Simulation summary

Q: What does DD-PBE0 on r2SCAN+rVV10 geometries give for PrAlO₃ (praseodymium aluminum oxide) (R3̄c) (remark: 4f levels left out)?
A: The theoretical band gap is 5.8 eV.

Q: What does HSE06 on r2SCAN+rVV10 geometries give for wurtzite-structure AlN containing 25 at.% magnesium and 12.5 at.% tantalum relative to total cations ((0001) film, +1% biaxial strain, one Al₃₀Mg₁₂Ta₆N₄₈ SQS) (remark: this method missed its lab check)?
A: The theoretical band gap (counting any defect levels) is 2.8 eV.

Task: estimate the r2SCAN+rVV10 result for a rutile TiO₂ supercell (8 formula units) with 1 Dy substituting for Ti and 1 F for O (lowest-energy configuration found, relaxed to zero stress, space group Cm) (remark: not checked against measurements; 4f levels left out).
Answer: theoretical band gap 2.5 eV

Task: estimate the HSE06 on r2SCAN+rVV10 geometries result for vacancy-compensated Al-doped Pca2₁ HfO₂, Al on 6.25% of cation sites and vacancies on 1.56% of O sites ((001) film, -1% biaxial strain, one Hf₃₀Al₂O₆₃ SQS) (remark: not checked against measurements).
Answer: theoretical band gap (counting any defect levels) 5.4 eV

Q: What does DFT (PBEsol) give for vacancy-compensated Y-doped Pca2₁ Hf₀.₅Zr₀.₅O₂, Y on 6.25% of cation sites and vacancies on 1.56% of O sites (in-plane lattice fixed to the polar phase's (111) plane at -1% biaxial strain, most stable orientation of this phase, one Hf₁₅Zr₁₅Y₂O₆₃ special quasirandom structure) (remark: not checked against measurements)?
A: The theoretical band gap (counting any defect levels) is 3.4 eV.

Task: estimate the DFT (r2SCAN) result for ZrO₂ + 9.38 at.% Ge (cation basis), orthorhombic Pbca, antipolar (relaxed lattice parameters and positions (zero stress), one Zr₂₉Ge₃O₆₄ SQS, no configurational averaging) (remark: not checked against measurements).
Answer: theoretical band gap (counting any defect levels) 3.8 eV

Task: estimate the HSE06 on r2SCAN+rVV10 geometries result for rock salt-type AlN:Zn,Zr (12.5% Zn, 12.5% Zr, relative to all cations) (relaxed lattice parameters and positions (zero stress), one Al₃₆Zn₆Zr₆N₄₈ SQS, no configurational averaging) (remark: this method missed its lab check).
Answer: theoretical band gap (counting any defect levels) 2.6 eV

Task: estimate the HSE06 on r2SCAN+rVV10 geometries result for a MoSe₂/WSe₂/WSe₂ trilayer with AbA BaB AbA stacking (bottom to top) (registry given bottom first, anions in caps, strained to a shared lattice constant a) (remark: not checked against measurements).
Answer: theoretical band gap 1.5 eV

Q: What does DFT (PBEsol) give for rutile-phase TiO₂ containing 2 Y in place of Ti and 1 vacant O site per 8 formula units (minimum-energy arrangement among those tried, cell and ions relaxed to zero stress, Imm2) (remark: not checked against measurements)?
A: The theoretical band gap is 2.6 eV.

Q: What does HSE06 on r2SCAN+rVV10 geometries give for polar orthorhombic (Pca21) Hf0.5Zr0.5O2 with Sc on 6.25% of the cation sites and Ta on 6.25% of the cation sites (stress-free, one quasi-random Hf14Zr14Sc2Ta2O64 cell, lowest unconstrained path found for polarization reversal in 32 formula units)?
A: The theoretical band gap (at the transition state) is 5.3 eV.

Task: estimate the r2SCAN+rVV10 result for zirconium-doped wurtzite Al₀.₇₅Sc₀.₂₅N (12.5% of the cation sites) with 4.17% compensating cation vacancies (relaxed lattice parameters and positions (zero stress), one Al₂₈Sc₁₂Zr₆N₄₈ SQS, no configurational averaging) (remark: the same calculation in HSE06 missed its lab check).
Answer: theoretical band gap (counting any defect levels) 2.8 eV

Task: estimate the HSE06 on r2SCAN+rVV10 geometries result for tetragonal (P42/nmc) ZrO2 with La on 6.25% of the cation sites, Gd on 6.25% of the cation sites and compensating vacancies on 3.12% of the O sites (stress-free, one quasi-random Zr28La2Gd2O62 cell) (remark: not checked against measurements; 4f levels left out).
Answer: theoretical band gap (counting any defect levels) 5.5 eV